[r2SCAN+U] YbCu2Mo3O12 (P21/m): n(Yb 5d) per atom summed over filled states = 1.0, occupied Yb 5d band center relative to the Fermi level = -5.27 eV, n(Yb 4f) per atom summed over filled states = 13.2, occupied Yb 4f band center relative to the Fermi level = -1.61 eV, n(Cu 3d) per atom summed over filled states = 9.4, occupied Cu 3d band center relative to the Fermi level = -3.56 eV
[r²SCAN] Sr2MgGa (Fm-3m): Sr–Ga nearest-neighbor distance = 3.47 Å, Sr–Mg nearest-neighbor distance = 3.47 Å
[r²SCAN] Na4Np3TiS8 (R-3m): occupied S 3p band center relative to the Fermi level = -3.50 eV
[r²SCAN] Ba4IrGa (C2/c), 193Ir Mössbauer parameters: isomer shift (IS) at the Ir site relative to Ir metal = 2.48 mm/s
[r2SCAN+rVV10] As4Se2S3 (C2/c): band gap pressure coefficient = -54.3 meV/GPa, calculated hydrostatic deformation potential of the gap (dE_g/dlnV) = 1.01 eV, calculated dE_g^dir/d ln V = 1.09 eV, bulk modulus under hydrostatic loading = 18.6 GPa
[r²SCAN] Ni3Ge2S2 (R-3m): unscreened free-electron (Drude) plasma energy = 3.11 eV, minimum principal-axis bare plasma energy ħω_p,min = 2.89 eV, ħω of the lowest plasmon = 20.21 eV, percentage of solar radiation absorbed by an opaque slab = 46 %, visible light transmittance of a 10 nm film = 26 %, width of the photon-energy range with hyperbolic dispersion = 0.00 eV
[r2SCAN+rVV10] C8H12N8O5 (P-1): n(N 2p) per atom summed over filled states = 3.9, N 2p-band center vs. VBM (occupied states) = -4.82 eV
[r²SCAN] SrI2·H2O (Pnma): B0 = 14 GPa
[r²SCAN] Ca2Ir3Al (R-3m): mean Bader basin volume V_Bader of Ca = 12.3 Å³, mean Bader basin volume V_Bader of Ir = 25.1 Å³, mean Bader basin volume V_Bader of Al = 6.9 Å³
[r²SCAN] Rh4Pt4Sb (I4/mmm), 121Sb Mössbauer parameters: Sb Mössbauer shift δ (w.r.t. InSb) = 3.69 mm/s, Mössbauer quadrupole coupling of antimony = 2.00 mm/s, main component Vzz of the EFG tensor at Sb = -4.56 ×10²¹ V/m², EFG asymmetry (Sb) = 0.00
[r2SCAN+U] MgMnGe2O6 (P21/c): energy above the ground-state hull = 21 meV atom⁻¹, density = 4.49 g/cm3
[r²SCAN] CeRh3B2 (P6/mmm): n(B 2p) per atom summed over filled states = 2.3, occupied B 2p band center relative to the Fermi level = -4.30 eV
[r²SCAN] Mo3NiRh4 (I4/mmm): interband part of Im ε(ω) at a photon energy of 3 eV = 28, interband part of Im ε(ω) at a photon energy of 5 eV = 9.1
[r²SCAN] Bi2InO6 (P321): cell volume per atom = 14 Å³/atom
[r²SCAN] Ir3Zn2Ga2 (R-3m): interband part of Im ε(ω) at a photon energy of 0.5 eV = 65, interband part of Im ε(ω) at a photon energy of 0.75 eV = 52, interband part of Im ε(ω) at a photon energy of 1 eV = 47, interband part of Im ε(ω) at a photon energy of 1.25 eV = 36, interband part of Im ε(ω) at a photon energy of 1.5 eV = 27, interband part of Im ε(ω) at a photon energy of 2 eV = 19
[HSE] C6H12N6O10Zn (P-1): calculated direct band gap = 4.11 eV, calculated energy gap including spin-orbit interaction = 4.08 eV